First-principles data

According to r2SCAN+rVV10, Pbca PdS2(001) on Fd-3m Ge(100) has a work of separation of 0.96 J m⁻², a shortest interfacial contact distance of 2.50 Å and an interfacial dipole shift of 0.49 eV.

According to r2SCAN+rVV10, orthorhombic BaTiO3(100)/cubic HfPdSn(100) has a work of separation of 1.47 J m⁻², a shortest interfacial contact distance of 2.01 Å and an interfacial dipole shift of -0.32 eV.

According to r2SCAN+rVV10, cubic ScPtSb(110)/cubic Cu3NbSe4(110) has a work of separation of 1.16 J m⁻², a shortest interfacial contact distance of 2.55 Å and an interfacial dipole shift of -1.29 eV.

At the r2SCAN+rVV10 level, cubic Mo3Si(110)/rhombohedral Bi(01-12) shows a work of separation of 2.76 J m⁻², a shortest interfacial contact distance of 2.88 Å and a ΔΦ (Mo3Si relative to Bi) of -0.03 eV.

According to r2SCAN+rVV10, CuAu(101) on Ta2C(01−11) (anti-CdI2 structure) has a work of separation of 2.99 J m⁻², a metal–substrate work of adhesion W_a (not exceeding 2σ_metal) of 2.81 J m⁻², a Young's contact angle of 0 ° and an interfacial spacing d of 2.10 Å.

At the r2SCAN+rVV10 level, hexagonal SrAg5(0001)/fluorite CaF2(111) (remark: this method failed a lab check: work of separation) shows a work of separation of 0.48 J m⁻².

At the r2SCAN+rVV10 level, fcc Pd(100)/monoclinic Li3TaO4(001) (remark: this method failed a lab check: work of separation) shows a work of separation of 1.15 J m⁻².

At the r2SCAN+rVV10 level, I-42d CuAlS2(110) on Fd-3m La2Zr2O7(110) shows a work of separation of 0.92 J m⁻², a shortest interfacial contact distance of 1.75 Å and an interfacial dipole shift of 1.60 eV.

At the r2SCAN+rVV10 level, monoclinic La2Si2O7(001)/tetragonal MnO2(101) shows a work of separation of 1.56 J m⁻², a shortest interfacial contact distance of 1.86 Å and an interfacial dipole shift of -1.01 eV.

According to r2SCAN+rVV10, Pm-3m BaNbO3(111) on R-3c Ga2O3(0001) (remark: this method failed a lab check: work of separation) has a work of separation of 2.32 J m⁻².

At the r2SCAN+rVV10 level, Pd(001) bonded to MgSiN2(010) (β-NaFeO2 type) (remark: this method failed its lab check) shows a work of separation of 2.05 J m⁻², a metal–substrate work of adhesion W_a (not exceeding 2σ_metal) of 2.05 J m⁻² and a Young's contact angle of 91 °.

According to r2SCAN+rVV10, P4/nmm SmSF(001) on I4/mmm Ca4Sb2O(001) has a work of separation of 0.42 J m⁻², a shortest interfacial contact distance of 2.87 Å and an interfacial dipole shift of 0.88 eV.

According to r2SCAN+rVV10, cubic Ca(111)/α2-Ti3Al(0001) has a work of separation of 2.19 J m⁻², a shortest interfacial contact distance of 2.97 Å and a ΔΦ (Ca relative to Ti3Al) of -1.14 eV.

According to r2SCAN+rVV10, tetragonal HgCdTe2(001) [zincblende (100)]/MoSi2-type OsAl2(001) has a work of separation of 1.32 J m⁻², a shortest interfacial contact distance of 2.51 Å and an interfacial dipole shift of 1.03 eV.

At the r2SCAN+rVV10 level, monoclinic CuAl(001)/tetragonal CoGa3(001) shows a work of separation of 2.85 J m⁻², a shortest interfacial contact distance of 2.40 Å and a ΔΦ (CuAl relative to CoGa3) of -0.17 eV.

According to r2SCAN+rVV10, orthorhombic Sr2SnS4(010)/rhombohedral InSe(0001) has a work of separation of 0.24 J m⁻², a shortest interfacial contact distance of 3.13 Å and an interfacial dipole shift of -0.15 eV.

At the r2SCAN+rVV10 level, Cu(001) bonded to SnO2(110) (rutile type) (remark: this method failed a lab check: a work of adhesion's change between two substrates) shows a work of separation of 1.78 J m⁻², a metal–substrate work of adhesion W_a (not exceeding 2σ_metal) of 1.78 J m⁻² and a Young's contact angle of 97 °.

At the r2SCAN+rVV10 level, P63/mcm Ti5Si3(10-10) on Fm-3m PbTe(110) (remark: this method failed a lab check: work of separation) shows a work of separation of 1.89 J m⁻².

At the r2SCAN+rVV10 level, AlB2-type YSi2(10-11)/rhombohedral Bi2Te3(0001) (remark: this method failed a lab check: work of separation) shows a work of separation of 0.50 J m⁻².

According to r2SCAN+rVV10, Pca21 HfO2(110) on P21/m HfS3(001) has a work of separation of 0.62 J m⁻², a shortest interfacial contact distance of 2.88 Å and an interfacial dipole shift of 0.61 eV.

According to r2SCAN+rVV10, Fm-3m HfB12(100) on Fm-3m HoAs(100) has a work of separation of 1.86 J m⁻², a shortest interfacial contact distance of 2.10 Å and a ΔΦ (HfB12 relative to HoAs) of 0.65 eV.

According to r2SCAN+rVV10, CoAl(110) bonded to Ta-terminated Ta2N(0001) (ε-Fe2N type) has a work of separation of 4.88 J m⁻², a metal–substrate work of adhesion W_a (not exceeding 2σ_metal) of 4.88 J m⁻² and an interfacial spacing d of 2.22 Å.

At the r2SCAN+rVV10 level, hexagonal Mg(0001)/cubic Fe(111) shows a work of separation of 2.55 J m⁻², a shortest interfacial contact distance of 2.58 Å and a ΔΦ (Mg relative to Fe) of 0.01 eV.

At the r2SCAN+rVV10 level, α-Cr2O3(0001)/trigonal SrGeTeO6(0001) shows a work of separation of 1.12 J m⁻², a shortest interfacial contact distance of 2.43 Å and an interfacial dipole shift of 3.20 eV.

According to r2SCAN+rVV10, tetragonal BaTe2(112)/orthorhombic MgGeN2(100) has a work of separation of 1.12 J m⁻², a shortest interfacial contact distance of 2.62 Å and an interfacial dipole shift of -0.64 eV.

According to r2SCAN+rVV10, orthorhombic BaGeO3(001)/chalcopyrite MgGeAs2(001) has a work of separation of 0.82 J m⁻², a shortest interfacial contact distance of 1.94 Å and an interfacial dipole shift of -2.36 eV.

At the r2SCAN+rVV10 level, bcc W(110)/cubic SrTiO3(110) (remark: this method failed a lab check: work of separation) shows a work of separation of 2.00 J m⁻².

According to r2SCAN+rVV10, C2/m TiO(001) on P-1 In4Sn3O12(001) (remark: this method failed a lab check: work of separation) has a work of separation of 3.41 J m⁻².

At the r2SCAN+rVV10 level, orthorhombic Ag2SiO3(001)/cubic AlP(110) shows a work of separation of 2.06 J m⁻², a shortest interfacial contact distance of 1.75 Å and an interfacial dipole shift of 0.34 eV.

At the r2SCAN+rVV10 level, β-Ag2MoO4(110)/cubic CdTe(110) shows a work of separation of 0.60 J m⁻², a shortest interfacial contact distance of 2.20 Å and an interfacial dipole shift of 0.51 eV.

According to r2SCAN+rVV10, trigonal HfS2(0001)/monoclinic SrAl4O7(100) has a work of separation of 0.30 J m⁻², a shortest interfacial contact distance of 2.81 Å and an interfacial dipole shift of 0.15 eV.

According to r2SCAN+rVV10, Rh(001) bonded to Ti2N(111) (anti-rutile type) (remark: this method failed its lab check) has a work of separation of 4.52 J m⁻², a metal–substrate work of adhesion W_a (not exceeding 2σ_metal) of 4.52 J m⁻² and a Young's contact angle of 62 °.